B2GP-PLYP-D3(BJ)//ωB97X-D3(BJ) gives gaseous GaMe2(NHtBu) (name: (tert-butylamido)dimethylgallium) (remark: not checked against measurements) an adiabatic ionization energy of 7.67 eV.